Computed values

With DFT (PBEsol), we obtain for Ti3Ta2Ir3O in P63/mcm a bulk modulus B of 241 GPa.

With r2SCAN meta-GGA, we obtain for the (001) surface of Hf2Ru5Ga2 in Cmcm a surface energy γ of 2.15 J m⁻².

Calculations on orthorhombic OsInGa2 in Pmn2_1 with r2SCAN+rVV10 yield a magnetic moment per atom of 0.00 μB per atom.

With r2SCAN+rVV10, we obtain for tetragonal NaBiSe2 in I4_1/amd a magnetic moment per atom of 0.00 μB per atom.

Calculations on a neutral oxygen-site vacancy in orthorhombic Y2Cu2O5 in Pna2_1 (O-rich) with HSE06 hybrid DFT yield a formation energy E_f of 3.24 eV.

With r2SCANh, we obtain for Y8Al16PN23 in Pm a ρ of 4.08 g/cm3.

With r2SCAN meta-GGA, we obtain for trigonal In2SeS2 in P-3m1 a ρ of 4.68 g/cm3, an energy relative to competing phases of 28 meV per atom and an atomization energy per atom of 3.36 eV per atom.

With DFT (PBEsol), we obtain for orthorhombic Pt2Zn in Pmma a ρ of 17.54 g/cm3, an energy relative to competing phases of 31 meV per atom and a density of states at the Fermi level of 0.58 per eV per atom.